Computed values

InP [F-43m], recoiling In atom, bonded to 4 P, 144-atom cell at 0 K, kicked along [-1 -0.72 0.65], 11° from pointing at a bonded neighbour, on a line that passes 0.5 Å from the P atom 2.5 Å ahead, one trajectory after a recoil of 17.2 eV
functional: r2SCAN molecular dynamics
potential energy relative to the perfect crystal at 834.49 fs: 10.60 eV

otherwise clean InN(11-20) surface, reaction H2(g) + C2H5* → H* + C2H6(g) (exchange with a surface group; the molecule's H atom bonds to the surface group's C atom, and the rest of the molecule stays on the surface) at a surface In atom, N-H at a neighbouring site, 1.40 nm² periodic surface cell
functional: transition-state theory on ωB97M-V//r2SCAN+rVV10
remark: not checked against measurements
log10 of the reaction rate per free site in s⁻¹ from the gas at 1 Torr and 400 °C: -8.4
log10 of the reaction rate per free site in s⁻¹ from the gas at 1 Torr and 550 °C: -6.2
log10 of the reaction rate per free site in s⁻¹ from the gas at 1 Torr and 700 °C: -4.8

amorphous In2O3, O atom (bonded to 3 In at 2.01 to 2.14 Å), defect-free, quenched sample 5
functional: r²SCAN
remark: such values missed their lab check; a learned potential made the glass
¹⁷O C_Q: 4.48 MHz
quadrupole asymmetry parameter η: 0.57

otherwise clean GaSb(110) surface, reaction PH3(g) + Cl* → PH2* + HCl(g) (exchange with a surface group; the molecule's H atom bonds to the surface group's Cl atom, and the rest of the molecule stays on the surface) at a surface Ga atom, Sb-H at a neighbouring site, 1.58 nm² periodic surface cell
functional: r2SCAN+rVV10
remark: the saddle may be that of another motion
zero-point vibrational contribution to the activation energy out of the adsorbed precursor state: -0.08 eV
ΔE<sub>ZPE</sub> of the TS with respect to the separated reactants: 0.00 eV

Na-substituted CdTe (F-43m, 3.12% Na occupancy on the Cd site, 4.5×10²⁰ cm⁻³), neutral dopant repeated periodically, cell clamped at the dopant-free r2SCAN+rVV10 lattice, SO coupling ignored
functional: TASK on r2SCAN geometries
remark: not checked against measurements
ΔE<sub>VBM</sub> (doped minus undoped, host cores aligned): 0.043 eV
spectral weight retained by the valence band edge: 98 %
projection of the VBM state onto Na: 0.0 %
CBM energy of the doped crystal relative to the pristine CBM, after alignment at the host cores: 0.099 eV
fraction of spectral weight preserved at the conduction band edge: 95 %
Na character of the CBM: 0.0 %

β-Si<sub>3</sub>N<sub>4</sub>(0001) terminated with 6.0 NH<sub>2</sub> and 6.0 NH groups per nm², reaction N-H* + B(OEt)3 → N-B(OEt)2* + EtOH (first ligand exchange), 1.50 nm² surface cell
functional: transition-state theory on HSE06-D3(BJ)//r2SCAN+rVV10
remark: r2SCAN+rVV10 missed its lab check on barriers
log10 surface reaction rate constant (s⁻¹, from the adsorbed state, 100 °C): -3.8
log10 surface reaction rate constant (s⁻¹, from the adsorbed state, 200 °C): -0.4
log10 surface reaction rate constant (s⁻¹, from the adsorbed state, 300 °C): 1.8
log10 surface reaction rate constant (s⁻¹, from the adsorbed state, 400 °C): 3.4

a shorted capacitor of polar (Pca21) ZrO2 (001) between Mo(110) electrodes, 8 cation planes thick, bcc Mo strained to fit the film, abrupt single-domain model, polarization counted from cubic fluorite, with 1/2 O removed and 1/2 F added for each outermost cation at its top interface, polarized toward the top interface
functional: TASK on r2SCAN+rVV10 geometries
remark: the same calculation in HSE06 missed its lab check
electron barrier height for polarization directed away from the interface: 1.75 eV
electron injection barrier at the electrode to which the polarization points: 1.95 eV
Φ<sub>p</sub> (P pointing away from the interface): 3.36 eV
hole SBH at the interface on the head side of the polarization vector: 3.17 eV

HfF<sub>4</sub>(100) surface, reaction Hf(CF3COO)3* + F* + CF3COOH(g) → Hf(CF3COO)4* + HF(g) at a top Hf atom (originally bonded to 6 F), surface unit cell of 1.52 nm²
functional: rev-vdW-DF2//r2SCAN+rVV10
remark: not checked against measurements; a state may be metastable
reaction energy ΔE for taking up the ligand: 1.00 eV

tetragonal NbAl<sub>3</sub> [I4/mmm, tetragonal], hafnium-on-aluminum substitution, lowest-energy inequivalent site
functional: PBEsol on r2SCAN geometries
remark: not checked against measurements
heat of solution of hafnium (references: bulk Hf and bulk Al): 0.85 eV

HF on Al-terminated RuAl(100) with 14.9 F atoms per nm² preadsorbed, 1.07 nm² surface supercell
functional: RPBE//rev-vdW-DF2
remark: the same calculation in rev-vdW-DF2 missed its lab check on clean surfaces; the surface itself rearranges; an adsorbed state may be short-lived
adsorption energy relative to that on the clean surface (positive = destabilized): -0.01 eV

clean GaN(10-10), ordered monolayer of the sulfonic acid C12H26O3S (R-SO3H → RSO3* + H*, R = dodecyl, H* on a surface anion), packing density 4.06 molecules/nm², 2 per supercell
functional: BEEF-vdW on rev-vdW-DF2 geometries
remark: this kind of calculation missed its lab check; such changes were mostly too negative
work function change upon coating (vacuum level shift, no band bending): 0.03 eV

amorphous In-Zn mixed oxide with a molar In-to-Zn ratio of 1:2, O atom (bonded to 2 In and 2 Zn; 3.01 Å from the defect) at an O vacancy (charge 0; the missing O was bonded to 1 In and 3 Zn; nearest metals Zn at 1.7 Å, Zn at 1.8 Å, In at 2.2 Å, Zn at 2.7 Å and In at 3.0 Å)
functional: LAK on r2SCAN geometries
remark: such values missed their lab check; a learned potential made the glass; it may ionize in a larger cell; includes a lasting rearrangement of the glass
¹⁷O C_Q: 1.59 MHz

(OH + H)/Si<sub>0.5</sub>Ge<sub>0.5</sub>(100) (one Si–OH and one Ge–H per dimer, alternate sides of the row), etch step (*Ge)(*GeH)(*Si)Si(OH) + HF(g) + H2O(g) → (*Ge)(*Si)SiF(OH) + *GeH2 + H2O(g) (HF breaking the Si-Ge dimer bond, with H2O as the proton's relay), initial d(Si–O) = 1.66 Å, d(Si–Si) = 2.36 Å, d(Si–Ge) = 2.40 and 2.46 Å at the reacting Si, 2.46 Å bond cleaved, 1.22 nm² supercell
functional: r2SCAN+rVV10
remark: one random arrangement of the alloy
equilibrium length of the product's new Si-F bond: 1.61 angstrom
equilibrium length of the product's new Ge-H bond: 1.53 angstrom

Ni_Mo in MoSi<sub>2</sub>(10-11) (hexagonal, Si termination, site depth 1.7 Å)
functional: rev-vdW-DF2
remark: this method missed its lab check on pure metals
energy of substituting an atom from ferromagnetic solid nickel for molybdenum, with the removed atom going to solid molybdenum: 0.90 eV
segregation energy E<sub>seg</sub> with respect to the same type of site at a depth of 4.6 Å (negative if this site is favoured): -0.71 eV

conversion of adsorbed AlH(CH<sub>3</sub>)<sub>2</sub>Cl and adsorbed NiCl into adsorbed AlH(CH<sub>3</sub>)Cl and adsorbed Ni(CH<sub>3</sub>)Cl on Al-terminated NiAl(100)
functional: harmonic transition-state theory on RPBE//rev-vdW-DF2
log10 of the reverse reaction rate per site in s⁻¹ at unit coverages and 300 °C: 3.5

an O vacancy near the interface of Al2O3 on In-terminated InAs(001), 1.1 Å into the amorphous Al2O3 from interface 2, the lower cation-terminated (001) face of InAs against Al2O3, at a site bonded to 2 Al + 1 In
functional: HSE
remark: one site in one model
total spin magnetization in charge state 0: 0.00 μB
shortest interatomic distance across the vacant site, Al-In, for charge state q = 0: 2.75 angstrom

orthorhombic Si<sub>2</sub>CN<sub>4</sub> [Aea2, orthorhombic], barium-on-silicon substitution
functional: HSE
ZPL (e⁻ capture at q = -1): 3.77 eV
Franck–Condon relaxation energy on electron trapping by the -1 charge state: 1.08 eV
average phonon energy for electron capture in charge state -1: 97 meV
classical energy barrier to non-radiative electron capture by the defect in charge state -1: 1.68 eV
peak photon energy emitted if electron capture by the -1 charge state is radiative: 2.69 eV
PL band width W(300 K) for electron capture by the -1 state: 0.78 eV

cubic AlAs [F-43m, cubic], Be on Al's site at the As core of the perfect 60° dislocation, Burgers vector 1/2⟨110⟩, line along ⟨110⟩, glide plane (111), core structure: glide set, with a 5/7 ring and a single period, one defect per 16.1 Å of line
functional: r²SCAN
remark: this method missed its lab check in Si; includes the potential of a charged line, which depends on the cell
defect–dislocation binding energy at E<sub>F</sub> = E<sub>V</sub> + 0.41 eV, positive for attraction: 1.06 eV
defect–dislocation binding energy at E<sub>F</sub> = E<sub>V</sub> + 1.35 eV, positive for attraction: 0.04 eV

a bilayer of H-WSeTe (Te-W-Se from the bottom) on H-WSeTe (Se-W-Te from the bottom) in AbA CbC stacking, sites lettered from the bottom, anions in capitals
functional: rev-vdW-DF2 with spin-orbit coupling
remark: not checked against measurements
valence band edge E<sub>v</sub>(K) relative to the vacuum above the top surface: -5.267 eV
VBM weight on layer 1 from the bottom: 50 %
VBM weight on layer 2 from the bottom: 50 %
E<sub>C</sub> − E<sub>vac</sub>,top at 0.58 of the Γ→K path: -4.247 eV
CBM weight on layer 1 from the bottom: 50 %
CBM weight on layer 2 from the bottom: 50 %

SnF<sub>4</sub>(001) surface, top Sn atom (originally bonded to 6 F) carrying 3 HCOO (the surface has 3 F fewer), surface unit cell of 1.65 nm²
functional: r2SCAN+rVV10
net Bader charge on the Sn atom: 2.72 e
summed ligand Bader charge: -1.74 e
Sn atom outward displacement: 0.83 angstrom
shortest surface bond of the Sn atom: 2.01 angstrom
remaining back-bond count of the Sn atom to the surface: 2

product complex (PC) for the abstraction RhCl3(g) + GeH3(g) → RhCl2(g) + GeH3Cl(g), multiplicity = 2
functional: ωB97X-D3(BJ)
remark: a ground state's spin is unsure
entropy difference ΔS vs. free reactants (298 K, 1 bar): -152.6 J/(mol K)

single Au adatom at a densely packed step edge of Ni(100)
functional: RPBE
adsorption energy difference between the foot of the step and the terrace (step minus terrace, negative if the step is favored): -0.206 eV

interstitial O near the interface of amorphous HfO2 on monolayer MoS2, 0.2 Å into the monolayer MoS2 from interface 2, bonded to 1 Hf + 1 S at charge 0, bonded to 1 H + 2 Hf at charge -2, Fermi level at the VBM of monolayer MoS2, against O2 molecules
functional: HISS
remark: one site in one model; not checked against measurements
ΔH<sub>f</sub> (q = 0): -0.51 eV

a-In-La-O (In:La = 5:1) containing an H_i defect, site mean
functional: DD-PBE0 + transition-state theory with r2SCAN prefactors
remark: a learned potential made the glass; not checked against measurements
log10 of the jump rate in Hz at 100 °C, lowest-barrier H hop between metal neighbours, charge state -1: 5.2
log10 of the jump rate in Hz at 250 °C, lowest-barrier H hop between metal neighbours, charge state -1: 7.4
log10 of the jump rate in Hz at 400 °C, lowest-barrier H hop between metal neighbours, charge state -1: 8.6

F diffusion in fcc Cu (bulk)
functional: GGA-PBEsol
remark: the same calculation in r2SCAN missed its lab check
energy of substitutional F above the most favourable F configuration there: 0.00 eV
energy difference between the substitutional F–vacancy pair on Cu sites and the most stable state of F there: 0.59 eV
energy penalty for interstitial occupancy by F relative to its most stable state there: 1.00 eV

GaAlAs2 (P-4m2) with Mg on 3.12% of the Ga sites (3.4×10²⁰ cm⁻³), ordered alloy, periodic array of neutral dopants, at the undoped r2SCAN lattice, no spin-orbit coupling
functional: r²SCAN
remark: not checked against measurements
rms hole–impurity matrix element times supercell volume at momentum transfer 0.48 Å⁻¹, 0.17 eV from the band edge: 36 eV Å³

a-InGaZnO<sub>4</sub> (6.9 OH/nm²), loss peak (mostly the wag of CH2 bonded to C and Zn) in the infrared difference spectrum (after less before, reacting groups only, field normal to the surface, 20 cm-1 line width) of the step O-H* + O-ZnEt* → (O)2Zn* + C2H6 (earlier: ZnEt2 binds at O-H and loses Et as C2H6), 1.2 nm² supercell
functional: r2SCAN+rVV10
remark: such values missed their lab check in r2SCAN+rVV10; one small patch, and a learned potential made the glass; the product may have lower forms
ω<sub>harm</sub>: 1192 cm-1

orthorhombic (Pca2_1) ZrO<sub>2</sub>(111) ferroelectric capacitor with Ru(0001) electrodes at zero bias, 6 cation planes thick, hcp Ru strained to fit the film, abrupt single-domain model, polarization counted from cubic fluorite, with 1/2 O added and 1/2 H added for each outermost cation at its top interface, polarized toward the top interface
functional: TASK on r2SCAN+rVV10 geometries
remark: not checked against measurements
change in conduction band offset at the top electrode relative to the stoichiometric interface: 0.53 eV

amorphous Al2O3 on bixbyite In2O3(001), O atom (bonded to 1 W at 1.76 Å and 1 In at 2.25 Å with an angle of 146°; bonded to the added W; 0.6 Å into the bixbyite In2O3 from the interface) at W on In's site with added H (charge +4; at the interface) in a stack
functional: HSE
remark: one small model of the interface; includes a wider rearrangement of the stack
ground-state intrinsic atomic orbital charge q<sub>IAO</sub> of O: -0.64 e

trigonal YOF, interstitial palladium
functional: r2SCAN with HSE06 band edges
remark: a lower state may be missing; such peaks were too low in GaN
peak photon energy emitted if electron capture by the +1 charge state is radiative: 2.26 eV

cubic C [Fd-3m, cubic], carbon vacancy at the pure-edge Lomer dislocation, Burgers vector 1/2⟨110⟩, line along ⟨110⟩, glide plane (001), core structure: 5/7 ring, one defect per 10.1 Å of line
functional: HSE06 on r2SCAN geometries
remark: not checked against measurements; the crystal between the cell's cores is strongly sheared
-2/-3 charge-state transition energy at the dislocation core, referenced to the bulk valence band edge: 4.41 eV
ε(+2/+1) − E<sub>VBM</sub> in the bulk: 0.24 eV
ε(+1/0) − E<sub>VBM</sub> in the bulk: 0.75 eV
ε(0/-1) − E<sub>VBM</sub> in the bulk: 2.27 eV
ε(-1/-2) − E<sub>VBM</sub> in the bulk: 4.81 eV

amorphous mixed oxide of indium, gallium and zinc in the atomic proportions 2:1:2, O atom (of a hydroxyl; neighbours Zn at 2.07 Å (which has 4 O), In at 2.27 Å (6 O), In at 2.37 Å (6 O); H at 0.970 Å; 0.97 Å from the defect) at interstitial H (charge +1; as a hydroxyl; nearest metals Zn at 2.4 Å, In at 2.7 Å, In at 2.7 Å, In at 2.8 Å and Zn at 2.9 Å)
functional: LAK with a full core hole on r2SCAN geometries
remark: such values missed their lab check; a learned potential made the glass
O K-edge XANES onset shift (same atom, with defect minus without): 1.80 eV
O K-edge XAS centroid shift vs. the same atom in the defect-free structure: 0.80 eV